DFT results

[r2SCAN shifted to the HSE06 gap] hexagonal BaTiSi3O9 [P-6c2, No. 188]: energy at which direct absorption first reaches 1 per micrometre = 5.06 eV, calculated absorption onset relative to the band gap = 0.02 eV, energy at which direct absorption first reaches 10 per micrometre = 5.27 eV, direct-transition absorption coefficient α(589 nm) = 0.00 per μm, η_max of an ideal 0.5 μm thick solar cell (direct transitions only) = 0.0 %
[r2SCAN shifted to the HSE06 gap] monoclinic BaY2Ge3O10 [P2_1/m, No. 11]: energy at which direct absorption first reaches 1 per micrometre = 5.69 eV, calculated absorption onset relative to the band gap = 0.18 eV, energy at which direct absorption first reaches 10 per micrometre = 6.63 eV, direct-transition absorption coefficient α(589 nm) = 0.00 per μm, η_max of an ideal 0.5 μm thick solar cell (direct transitions only) = 0.0 %
[r2SCAN+rVV10 shifted to the HSE06 gap] rhombohedral K2CaSnBr6 [R3, No. 146]: energy at which direct absorption first reaches 1 per micrometre = 4.14 eV, calculated absorption onset relative to the band gap = 0.03 eV, energy at which direct absorption first reaches 10 per micrometre = 4.24 eV, direct-transition absorption coefficient α(589 nm) = 0.00 per μm, η_max of an ideal 0.5 μm thick solar cell (direct transitions only) = 0.0 %
[r2SCAN shifted to the HSE06 gap] BeP2N4 [R-3]: energy at which direct absorption first reaches 1 per micrometre = 6.28 eV, calculated absorption onset relative to the band gap = 0.69 eV, energy at which direct absorption first reaches 10 per micrometre = 6.80 eV, direct-transition absorption coefficient α(589 nm) = 0.00 per μm, η_max of an ideal 0.5 μm thick solar cell (direct transitions only) = 0.0 %
[r2SCAN+U shifted to the HSE06 gap] monoclinic ZnCrF5 [C2/c, No. 15]: energy at which direct absorption first reaches 1 per micrometre = 5.35 eV, calculated absorption onset relative to the band gap = 0.60 eV, energy at which direct absorption first reaches 10 per micrometre = 7.40 eV, direct-transition absorption coefficient α(589 nm) = 0.00 per μm, η_max of an ideal 0.5 μm thick solar cell (direct transitions only) = 0.0 %
[r2SCAN shifted to the HSE06 gap] orthorhombic SrZnOS [Pca2_1, No. 29]: energy at which direct absorption first reaches 1 per micrometre = 3.56 eV, calculated absorption onset relative to the band gap = 0.06 eV, energy at which direct absorption first reaches 10 per micrometre = 4.42 eV, direct-transition absorption coefficient α(589 nm) = 0.00 per μm, η_max of an ideal 0.5 μm thick solar cell (direct transitions only) = 1.1 %
[r2SCAN shifted to the HSE06 gap] orthorhombic InB3O6 [Ibam, No. 72]: energy at which direct absorption first reaches 1 per micrometre = 5.18 eV, calculated absorption onset relative to the band gap = 0.89 eV, energy at which direct absorption first reaches 10 per micrometre = 6.04 eV, direct-transition absorption coefficient α(589 nm) = 0.00 per μm, η_max of an ideal 0.5 μm thick solar cell (direct transitions only) = 0.0 %
[r2SCAN shifted to the HSE06 gap] orthorhombic BaAl2O4 [P2_12_12_1, No. 19]: energy at which direct absorption first reaches 1 per micrometre = 6.58 eV, calculated absorption onset relative to the band gap = 0.84 eV, energy at which direct absorption first reaches 10 per micrometre = 7.18 eV, direct-transition absorption coefficient α(589 nm) = 0.00 per μm, η_max of an ideal 0.5 μm thick solar cell (direct transitions only) = 0.0 %